tetragonal SrTiO3 (I4/mcm), Ir_Ti center, charge -1, atom: Sr with 12 O at 2.67 to 2.86 Å and 1 Ir at 3.38 Å, 3.4 Å from the defect
functional: HSE06 ΔSCF on r²SCAN geometries
remark: such values missed their lab check, which had only other elements
change in strontium 3d binding energy from its perfect-crystal value: 0.10 eV

monoclinic HfO2, (Sr_Hf + v_O) complex, charge -2, on the O site with 3 Hf at 2.04 to 2.14 Å, atom: Sr with 6 O at 2.28 to 2.56 Å, part of the defect
functional: HSE06 ΔSCF on r²SCAN geometries
remark: such values missed their lab check, which had only other elements
Sr 3d BE shift referenced to the strontium-on-hafnium defect with charge -2: 0.10 eV